Within r2SCAN, GaGe3Hf5 (P63/mcm, No. 193) is found to have a ρ_calc of 11.91 g/cm^3, an energy relative to competing phases of 52 meV per atom, a cohesion energy of 5.82 eV/atom and a DOS at the Fermi level of 0.54 per eV per atom.
BBe3N3 (R3m, No. 160) was studied in r2SCAN, where its ρ_calc equals 2.90 g/cm^3, its energy relative to competing phases equals 163 meV per atom and its cohesion energy equals 5.65 eV/atom.
HfSe2SiTi (P4/nmm, No. 129) was studied in r2SCAN, where its ρ_calc equals 7.27 g/cm^3, its energy relative to competing phases equals 103 meV per atom, its cohesion energy equals 5.32 eV/atom and its DOS at the Fermi level equals 0.39 per eV per atom.
Within r2SCAN+U, InVI3 (Cmcm) is found to have a ρ_calc of 5.17 g/cm^3 and an energy relative to competing phases of 42 meV per atom.
Al3MnSc2 (P63/mmc, No. 194) was studied in r2SCAN, where its ρ_calc equals 3.52 g/cm^3, its energy relative to competing phases equals -22 meV per atom, its cohesion energy equals 4.18 eV/atom and its DOS at the Fermi level equals 0.55 per eV per atom.
Within r2SCAN, CaHg2O2 (C2/c, No. 15) is found to have a ρ_calc of 8.33 g/cm^3, an energy relative to competing phases of 29 meV per atom and a cohesion energy of 3.25 eV/atom.
Be2Si (Fm-3m) was studied in r2SCAN, where its ρ_calc equals 2.08 g/cm^3, its energy relative to competing phases equals 251 meV per atom, its cohesion energy equals 3.84 eV/atom and its DOS at the Fermi level equals 0.12 per eV per atom.
As3CoFe2Ta2Ti (Imm2, No. 44) was studied in r2SCAN, where its ρ_calc equals 9.98 g/cm^3, its energy relative to competing phases equals 49 meV per atom and its cohesion energy equals 5.33 eV/atom.
Within r2SCAN+rVV10, Ba2BiInS5 (Cmc21, No. 36) is found to have a ρ_calc of 5.15 g/cm^3, an energy relative to competing phases of -21 meV per atom and a cohesion energy of 4.30 eV/atom. In experiments on Ba2BiInS5 (Cmc21), the density is 5.118 g/cm³ (single crystal, 293 K, X-ray density, single-crystal X-ray diffraction).
Within r2SCAN+rVV10, Mo3NaSe3 (P63/m, No. 176) is found to have a ρ_calc of 6.28 g/cm^3, an energy relative to competing phases of -28 meV per atom and a cohesion energy of 4.61 eV/atom.
O12Sn4TiZr3 (R-3, No. 148) was studied in r2SCAN, where its ρ_calc equals 4.65 g/cm^3, its energy relative to competing phases equals 113 meV per atom and its cohesion energy equals 6.07 eV/atom.
Cd5SSe4 (P3m1, No. 156) was studied in r2SCAN+rVV10, where its ρ_calc equals 5.45 g/cm^3, its energy relative to competing phases equals 5 meV per atom and its cohesion energy equals 2.79 eV/atom.
Within r2SCAN+D4, GeLaSe3 (P21/c, No. 14) is found to have a ρ_calc of 5.91 g/cm^3 and an energy relative to competing phases of 67 meV per atom.
La4O9Y2 (C2/m, No. 12) was studied in r2SCAN, where its ρ_calc equals 6.28 g/cm^3, its energy relative to competing phases equals 41 meV per atom and its cohesion energy equals 7.00 eV/atom.
CoGe2Sm (Immm, No. 71) was studied in r2SCAN, where its ρ_calc equals 8.22 g/cm^3, its energy relative to competing phases equals 47 meV per atom and its DOS at the Fermi level equals 0.39 per eV per atom.
Pt8Sc (I4/mmm, No. 139) was studied in r2SCAN, where its ρ_calc equals 19.13 g/cm^3, its energy relative to competing phases equals -16 meV per atom, its cohesion energy equals 6.01 eV/atom and its DOS at the Fermi level equals 1.04 per eV per atom.
Within r2SCAN, Co5Si (P4/mmm, No. 123) is found to have a ρ_calc of 8.34 g/cm^3, an energy relative to competing phases of 77 meV per atom, a cohesion energy of 4.80 eV/atom and a DOS at the Fermi level of 0.67 per eV per atom.
HfO6V2 (C2/m, No. 12) was studied in r2SCAN+U+rVV10, where its ρ_calc equals 5.26 g/cm^3 and its energy relative to competing phases equals 85 meV per atom.
Within r2SCAN+rVV10, Ba4Bi4Nb (P42/nmc, No. 137) is found to have a ρ_calc of 6.46 g/cm^3, an energy relative to competing phases of 164 meV per atom and a cohesion energy of 3.69 eV/atom.
Within r2SCAN, Al6As8In2MgTe (Cmc21, No. 36) is found to have a ρ_calc of 4.21 g/cm^3, an energy relative to competing phases of 34 meV per atom and a cohesion energy of 3.55 eV/atom.
Within r2SCAN+rVV10, As27In11Mg8Sn8 (I-4m2, No. 119) is found to have a ρ_calc of 4.92 g/cm^3 and a cohesion energy of 3.21 eV/atom.
Al2CsPt2 (R-3m, No. 166) was studied in r2SCAN+rVV10, where its ρ_calc equals 7.51 g/cm^3, its energy relative to competing phases equals 410 meV per atom, its cohesion energy equals 4.57 eV/atom and its DOS at the Fermi level equals 0.38 per eV per atom.
Within r2SCAN, As2CeNiRh (P4/nmm, No. 129) is found to have a ρ_calc of 8.69 g/cm^3, an energy relative to competing phases of -17 meV per atom, a cohesion energy of 4.95 eV/atom and a DOS at the Fermi level of 0.49 per eV per atom.
Within r2SCAN, Al3U (I4/mmm, No. 139) is found to have a ρ_calc of 6.70 g/cm^3, an energy relative to competing phases of 209 meV per atom, a cohesion energy of 4.13 eV/atom and a DOS at the Fermi level of 0.66 per eV per atom. Measurements on Al3U (Pm-3m) find a density of 6.72 g/cm³ (X-ray density).
Within LDA, Ca2Cu2Si3SrZn (Cmcm, No. 63) is found to have a ρ_calc of 4.08 g/cm^3, an energy relative to competing phases of 43 meV per atom and a DOS at the Fermi level of 0.38 per eV per atom.
Hf3La2O9 (P-3c1, No. 165) was studied in r2SCAN, where its ρ_calc equals 7.90 g/cm^3, its energy relative to competing phases equals 87 meV per atom and its cohesion energy equals 7.50 eV/atom.
B2LaO6Y (P-1, No. 2) was studied in r2SCAN, where its ρ_calc equals 4.89 g/cm^3, its energy relative to competing phases equals 29 meV per atom and its cohesion energy equals 7.05 eV/atom.
Hf2Sb (P63/mmc, No. 194) was studied in r2SCAN, where its ρ_calc equals 12.41 g/cm^3, its energy relative to competing phases equals 206 meV per atom, its cohesion energy equals 5.41 eV/atom and its DOS at the Fermi level equals 1.00 per eV per atom.
AuCuInTi (F-43m, No. 216) (spin-restricted) was studied in HSE06, where its ρ_calc equals 10.55 g/cm^3.
ThPd5Cd2 (Pbam) was studied in r2SCAN, where its ρ_calc equals 11.30 g/cm^3, its energy relative to competing phases equals 158 meV per atom, its cohesion energy equals 4.12 eV/atom and its DOS at the Fermi level equals 0.36 per eV per atom.
Within PBEsol, BiSe2 (P-3m1, No. 164) is found to have a ρ_calc of 7.82 g/cm^3, an energy relative to competing phases of 137 meV per atom and a DOS at the Fermi level of 0.59 per eV per atom.
Within r2SCAN, KPtSn (Pnma, No. 62) is found to have a ρ_calc of 8.00 g/cm^3, an energy relative to competing phases of 77 meV per atom, a cohesion energy of 3.69 eV/atom and a DOS at the Fermi level of 0.53 per eV per atom.